Computed values

r2SCAN gives Am4Zr3TiO14 (R-3m) a magnetic moment per atom of 1.1 μB/atom.
r2SCAN+rVV10 gives tetragonal Ra$_{2}$HfSe$_{4}$ (radium hafnium selenide) (I4/mmm) a formation energy of -2.0 eV atom⁻¹.
r2SCAN predicts that Sc4RhIr3 (I4/mmm) has a bandwidth of hyperbolic dispersion of 0.00 eV and an average interband contribution to Im(ε) in the 800–2500 nm range of 59.
r2SCAN gives orthorhombic Ca$_{2}$PtO$_{4}$ (calcium platinum oxide) (Imma) a mean Bader atomic volume of calcium of 12.9 Å^3, a mean Bader atomic volume of platinum of 13.5 Å^3 and a mean Bader atomic volume of oxygen of 14.8 Å^3.
r2SCAN shifted to the HSE06 gap gives rhombohedral LuCa$_{2}$SbO$_{6}$ (R-3) a refractive index at 589 nm (E ⊥ c) of 1.91 and a refractive index along the c axis at 589 nm of 1.88.
r2SCAN+SOC gives tetragonal Na$_{3}$AuO$_{2}$ (sodium gold oxide) (P4$_{2}$/mnm) a valence-band spin-splitting energy of 0.00 meV, a linear-in-k valence-band spin-splitting parameter of 0.00 eV Å, a conduction band spin-splitting energy of 0.00 meV and a conduction band spin splitting parameter α$_{c}$ of 0.00 eV Å.
r2SCAN gives Ba2Pt6ZnP (R-3m) an ω$_{p}$ of 2.84 eV, a root-mean-square Fermi velocity of 3.63 ×10⁵ m/s, a ρλ of 24.7 ×10⁻¹⁶ Ω m², a minimum plasma frequency of 1.56 eV, a plasma frequency along the direction where it is highest of 3.30 eV and a figure of merit ρλ along the optimal transport axis of 18.7 ×10⁻¹⁶ Ω m².
r2SCAN gives monoclinic Ca$_{4}$Ga$_{2}$Si$_{5}$ (calcium gallium silicide) (P2/m) a cell volume per atom of 22 Å³ per atom.
r2SCAN gives tetragonal nickel trialuminide (NiAl$_{3}$) (P4$_{2}$/n) a d$_{NN}$(Ni–Al) of 2.41 Å.
r2SCAN gives orthorhombic Ca-Rh-Sn compound Ca$_{4}$RhSn$_{8}$ (Pmm2) a bandwidth of hyperbolic dispersion of 0.00 eV and an average interband contribution to Im(ε) in the 800–2500 nm range of 55.
r2SCAN+rVV10 predicts that tetragonal Cs-Ca-Bi compound CsCaBi (P4/nmm) has a cell volume per atom of 44 Å³ per atom.
r2SCAN gives tetragonal La-Rh-Cu compound LaRh$_{2}$Cu$_{4}$ (I4/mmm) an average interband contribution to Im(ε) in the 800–2500 nm range of 50.
r2SCAN predicts that cubic Mn-Zr-Al compound Mn$_{2}$ZrAl (Fm-3m) has an imaginary part of the interband dielectric function at 0.5 eV of 54, an imaginary part of the interband dielectric function at 0.75 eV of 72, an imaginary part of the interband dielectric function at 1 eV of 34, an imaginary part of the interband dielectric function at 1.25 eV of 20, an imaginary part of the interband dielectric function at 1.5 eV of 18 and an imaginary part of the interband dielectric function at 2 eV of 11.
r2SCAN gives Y2PtAgAl4 (Amm2, no. 38) an imaginary part of the interband dielectric function at 0.5 eV of 24, an imaginary part of the interband dielectric function at 0.75 eV of 21, an imaginary part of the interband dielectric function at 1 eV of 27, an imaginary part of the interband dielectric function at 1.25 eV of 32, an imaginary part of the interband dielectric function at 1.5 eV of 28 and an imaginary part of the interband dielectric function at 2 eV of 23.
r2SCAN predicts that trigonal KAlCr$_{2}$O$_{8}$ (potassium aluminum chromium oxide) (P-3m1) has a cell volume per atom of 15 Å³ per atom.
r2SCAN+rVV10 gives monoclinic Tl$_{3}$USn$_{2}$Se$_{6}$ (thallium uranium tin selenide) (C2/m) an electron m* at 4° relative to the c axis of 4.9 m_0, a conduction-band effective mass along b of 5.5 m_0 and an electron effective mass at 4° from the normal to the bc plane of 12 m_0.
r2SCAN+rVV10 gives monoclinic Rb$_{2}$AcNpSe$_{4}$ (rubidium actinium neptunium selenide) (P2/m) a mean Bader atomic volume of rubidium of 29.3 Å^3, a mean Bader atomic volume of actinium of 25.9 Å^3, a mean Bader atomic volume of neptunium of 23.2 Å^3 and a mean Bader atomic volume of selenium of 41.1 Å^3.
r2SCAN predicts that hexagonal Ti-Ni compound TiNi$_{7}$ (P-6m2) has a N_3d(E$_{F}$) of Ti in states/(eV·Ti atom) of 0.32 and a N_3d(E$_{F}$) of Ni in states/(eV·Ni atom) of 1.55.
r2SCAN gives tetragonal LaAu$_{2}$AlGe (lanthanum gold aluminum germanide) (P4/nmm) a ρλ figure of merit along the worst transport axis of 21.2 ×10⁻¹⁶ Ω m².
r2SCAN predicts that tetragonal Ca$_{2}$Ni$_{3}$RhGe$_{4}$ (calcium nickel rhodium germanide) (P-4m2) has a d$_{NN}$(Ni–Ge) of 2.37 Å, a d$_{NN}$(Rh–Ge) of 2.44 Å and a d$_{NN}$(Ca–Ni) of 3.08 Å.
r2SCAN+U predicts that MnSbO2(PO4) (Pbcn) has an absolute value of the nuclear quadrupole coupling constant of antimony of 140 MHz, a maximum antimony nuclear quadrupole resonance (NQR) frequency of 37.8 MHz, a phosphorus electric field gradient (V$_{zz}$) of -4.43 ×10²¹ V/m² and a η of the EFG at P of 0.10.
r2SCAN gives orthorhombic Y-Pt-Cu compound Y$_{3}$PtCu$_{3}$ (Imm2) a bandwidth of hyperbolic dispersion of 0.00 eV and an average interband contribution to Im(ε) in the 800–2500 nm range of 42.
r2SCAN+U predicts that monoclinic Ce$_{4}$ReBr$_{5}$ (cerium rhenium bromide) (C2/m) has a transport spin polarization P$_{t}$ of -37 %.
r2SCAN shifted to the HSE06 gap gives orthorhombic MgInAlS$_{4}$ (magnesium indium aluminum sulfide) (Imma) a refractive index in the long-wavelength limit of 2.36, an optical dielectric constant of 5.56, a refractive index at a wavelength of 589 nm of 2.48, a birefringence Δn at long wavelengths of 0.018, a Δn at 589 nm of 0.032 and a direct absorption onset at α = 1 μm⁻¹ of 2.66 eV.
r2SCAN predicts that hexagonal Sr-Al-Bi compound Sr$_{5}$Al$_{5}$Bi (P-6m2) has a mean Bader atomic volume of strontium of 22.4 Å^3, a mean Bader atomic volume of aluminum of 29.1 Å^3 and a mean Bader atomic volume of bismuth of 63.5 Å^3.
r2SCAN+rVV10 gives orthorhombic Ba$_{2}$TeS (Pmmn) a d$_{NN}$(Ba–S) of 3.18 Å and a d$_{NN}$(Ba–Te) of 3.39 Å.
r2SCAN+U+rVV10 gives monoclinic nickel(II) sulfate (NiSO$_{4}$) (P2$_{1}$/m) a Weiss temperature θ$_{W}$ of -9.7 K. When NiSO4 (orthorhombic, Cmcm) is measured, the Curie-Weiss temperature is -82 K.
r2SCAN predicts that cubic Ca$_{6}$TaO$_{8}$ (calcium tantalum oxide) (Fm-3m) has a reflectance (λ = 450 nm) of 8 %, a reflectance (λ = 550 nm) of 5 %, a reflectance (λ = 633 nm) of 3 % and a reflectance (λ = 650 nm) of 2 %.
r2SCAN predicts that CaMgPd (Pnma) has a mean Bader atomic volume of calcium of 15.0 Å^3, a mean Bader atomic volume of magnesium of 9.1 Å^3 and a mean Bader atomic volume of palladium of 42.9 Å^3.
r2SCAN+U predicts that tetragonal NbVO$_{4}$ (niobium vanadium oxide) (I4$_{1}$/a) has a mean Bader atomic volume of niobium of 8.9 Å^3, a mean Bader atomic volume of vanadium of 8.0 Å^3 and a mean Bader atomic volume of oxygen of 10.9 Å^3.
r2SCAN predicts that monoclinic Y$_{6}$SiAs$_{2}$Se$_{3}$ (C2/m) has a formation energy of -1.8 eV atom⁻¹.
HSE06 gives CdTcO4I (C2/m) a calculated smallest direct gap of 2.19 eV, a calculated SOC-corrected band gap of 2.12 eV and a calculated spin-orbit-corrected direct band-gap energy of 2.12 eV.